Computed values

Q: What does r2SCAN+rVV10 give for ordered Sn0.5Ge0.5S0.25Se0.75 in Pm, #6 (2/2 SL)?
A: The formation energy per atom is -0.34 eV atom⁻¹.

Task: estimate the DFT-PBEsol result for Sc2AsS in R-3m, #166.
Answer: formation energy per atom -1.74 eV atom⁻¹

Task: estimate the DFT-r2SCAN result for KGaOTe in Pmm2.
Answer: formation energy per atom -1.15 eV atom⁻¹

Measurements on VO2 (P21/c) find a formation enthalpy of -172 kcal/mol (298 K).
Task: estimate the vdW-DF-C09 result for paramontroseite vanadium(IV) oxide in Pnma, #62 (remark: doubtful: it includes the strain energy of another functional's geometry).
Answer: formation energy per atom -2.58 eV atom⁻¹

Q: What does MACE-MPA-0 (machine-learned potential) give for yttrium nickel borocarbide in I4/mmm, #139?
A: The formation energy per atom is -0.54 eV atom⁻¹.

Q: What does DFT-PBEsol give for La2Rh4Si4ON in P4/mmm (1 + 1 superlattice)?
A: The formation energy per atom is -1.37 eV atom⁻¹.

Q: What does PBEsol+D3 give for Sr2SbBr in R-3m, #166?
A: The formation energy per atom is -1.69 eV atom⁻¹.

Task: estimate the DFT-PBEsol result for FeRuN4 in P2/m (1 + 1 superlattice).
Answer: formation energy per atom 0.07 eV atom⁻¹

Task: estimate the DFT (LDA) result for TlSnBi in P3m1.
Answer: formation energy per atom 0.04 eV atom⁻¹

Q: What does DFT-HSE06 give for tungsten diboride in R-3m, #166 (remark: doubtful: it includes the strain energy of another functional's geometry)?
A: The formation energy per atom is -0.34 eV atom⁻¹.

Task: estimate the rev-vdW-DF2 result for PtMnSe2S2 in P2_1/m, #11 (2/2 SL).
Answer: formation energy per atom -0.46 eV atom⁻¹

Task: estimate the PET-MAD-S 1.6 (machine-learned potential) result for Sr2AlInBi4 in Pmma (2 + 2 superlattice).
Answer: formation energy per atom -0.42 eV atom⁻¹